{"formula": "monoclinic Zr₂Ta₃Ge₄", "sg": "P2₁/c", "xc": "r²SCAN", "remark": "metallic, and in good metals electrons carry most of the heat", "B/G": 1.73, "speed of sound (longitudinal) [km/s]": 5.35, "sound velocity vT (shear mode) [km/s]": 3.06, "average elastic wave velocity vm [km/s]": 3.40, "Debye temp. [K]": 390, "κ_min [W/mK]": 0.95}
{"formula": "tetragonal CrSnMoO₆", "sg": "P4₂nm", "xc": "r²SCAN+U", "B/G": 2.04, "speed of sound (longitudinal) [km/s]": 7.92, "sound velocity vT (shear mode) [km/s]": 4.31, "average elastic wave velocity vm [km/s]": 4.81, "Debye temp. [K]": 642, "κ_min [W/mK]": 1.9}
{"formula": "Sc2CuGa", "sg": "P4/mmm", "xc": "r²SCAN", "remark": "metallic, and in good metals electrons carry most of the heat", "B/G": 1.80, "speed of sound (longitudinal) [km/s]": 5.53, "sound velocity vT (shear mode) [km/s]": 3.12, "average elastic wave velocity vm [km/s]": 3.47, "Debye temp. [K]": 395, "κ_min [W/mK]": 0.96}
{"formula": "NbSe2Br2", "sg": "P-1", "xc": "r²SCAN+rVV10", "B/G": 1.73, "speed of sound (longitudinal) [km/s]": 3.05, "sound velocity vT (shear mode) [km/s]": 1.74, "average elastic wave velocity vm [km/s]": 1.94, "Debye temp. [K]": 194, "κ_min [W/mK]": 0.41}
{"formula": "orthorhombic CaYAuTe₂Se", "sg": "Cmcm", "xc": "r²SCAN+rVV10", "B/G": 2.41, "speed of sound (longitudinal) [km/s]": 3.44, "sound velocity vT (shear mode) [km/s]": 1.78, "average elastic wave velocity vm [km/s]": 1.99, "Debye temp. [K]": 198, "κ_min [W/mK]": 0.43}
{"formula": "Sr3Y3ScS8", "sg": "R-3m", "xc": "r²SCAN", "remark": "metallic, and in good metals electrons carry most of the heat", "B/G": 1.57, "speed of sound (longitudinal) [km/s]": 5.72, "sound velocity vT (shear mode) [km/s]": 3.35, "average elastic wave velocity vm [km/s]": 3.72, "Debye temp. [K]": 380, "κ_min [W/mK]": 0.81}
{"formula": "rhombohedral HgGaSbTe", "sg": "R3m", "xc": "r²SCAN+rVV10", "B/G": 2.16, "speed of sound (longitudinal) [km/s]": 3.38, "sound velocity vT (shear mode) [km/s]": 1.81, "average elastic wave velocity vm [km/s]": 2.02, "Debye temp. [K]": 190, "κ_min [W/mK]": 0.39}
{"formula": "monoclinic Y₃Ir₂Sn₄", "sg": "C2/m", "xc": "r²SCAN", "remark": "metallic, and in good metals electrons carry most of the heat", "B/G": 2.19, "speed of sound (longitudinal) [km/s]": 4.02, "sound velocity vT (shear mode) [km/s]": 2.14, "average elastic wave velocity vm [km/s]": 2.39, "Debye temp. [K]": 248, "κ_min [W/mK]": 0.56}